According to PBE0, Cs2NaGaF6 (Fm-3m) has an E_f of -2.93 eV/atom.
According to band alignment in G0W0 (on r2SCAN's bands), a (010)-oriented ordered AlGe0.5Si0.5SbO6 surface (Cmm2) has a G₀W₀ ionisation potential (IP) of 9.81 eV and a one-shot GW electron affinity at the most stable facet of 4.60 eV.
At the DFT (r2SCAN) level, a (210)-oriented MoO3 surface (Pmc21) shows a VBM depth below vacuum of 8.89 eV. Experiment gives MoO3 (Pnma) an ionisation energy of 9.5 eV.
According to r2SCAN+U, Cu6SnO8 (Fm-3m) has an atomic volume of 12.8 Å^3/atom.
At the DFT (r2SCAN) level, the (11-22) surface of Hf10Ge7 (P-31m) shows a γ_surf of 1.88 J/m^2.
According to band alignment in G0W0 (on r2SCAN's bands), a (001)-oriented Bi5Mo2O11Cl5 surface (P-1) (remark: from the mean of two faces 0.3 eV apart) has a G₀W₀ ionisation potential (IP) of 9.53 eV and a one-shot GW electron affinity at the most stable facet of 6.04 eV.
According to r2SCAN+rVV10, CdZn2BeS4 (I-42m) has an E_f of -0.98 eV/atom.
According to DFT (r2SCAN), the (02-1) surface of NiV11O18 (P1) has a γ_surf of 1.37 J/m^2.
At the DFT (r2SCAN) level, MnCo6Al5 (Cmmm) shows an atomic volume of 11.4 Å^3/atom.
At the r2SCAN+D4 level, Nb4Te3Br5 (P1) shows an atomic volume of 26.6 Å^3/atom.
At the DFT (r2SCAN) level, a neutral Fe vacancy in Fe2MnSi (Fm-3m) shows a vacancy-induced Δμ_tot of 0.26 Bohr magnetons.
According to r2SCAN+rVV10, a (111)-oriented CsPb surface (I41/acd) has a γ_surf of 0.30 J/m^2.
According to DFT (r2SCAN), Cs2BaSn2O6 (I4/mmm) has an E_f of -1.91 eV/atom.
At the DFT (r2SCAN) level, BaSi (Cmcm) shows a shear modulus G of 21 GPa and an elastic modulus of 53 GPa.
At the DFT (r2SCAN) level, Ca4CdO5 (I4/m) shows a shear modulus G of 75 GPa and an elastic modulus of 186 GPa.
According to DFT (r2SCAN), HfNbB4 (R-3m) has an atomic volume of 9.9 Å^3/atom.
At the DFT (r2SCAN) level, a He interstitial defect (He_i) in MgHf3N (P-3m1) shows an E_bind (single He interstitial) of -2.11 eV, a volume occupied by a single inserted He atom of 6.2 Å3 and a Δμ_tot of the cell upon incorporation of a single He atom of 0.00 Bohr magnetons.
At the hybrid DFT (HSE06) level, LaPaO4 (I41/amd) shows a theoretical smallest direct band-gap energy E_g,dir of 4.66 eV and an E_compound − E_competing phases of 39 meV/atom.
At the DFT (r2SCAN) level, MgCrPt4 (P4/mmm) shows a volumetric mass density of 15.75 g/cm³, an E_compound − E_competing phases of 83 meV/atom, a cohesion energy of 5.15 eV/atom and a total density of states (TDOS) at E_F of 0.81 per eV per atom.
According to DFT (r2SCAN), Ba3PaTa5O18 (P321) has an E_f of -3.33 eV/atom.
According to r2SCAN+U, CuNiO2 (C2/m) has a volumetric mass density of 6.67 g/cm³ and an E_compound − E_competing phases of 15 meV/atom.
At the evGW0 level, antifluorite Na2O shows a theoretical bandgap energy of 4.92 eV.
At the DFT (r2SCAN) level, BiRuO4 (P21/c) shows an E_f of -1.19 eV/atom.
According to r2SCAN+rVV10, Ba2HoInTe5 (Cmc21) (remark: 4f moments left out) has a magnetic moment of 0.00 μB/atom.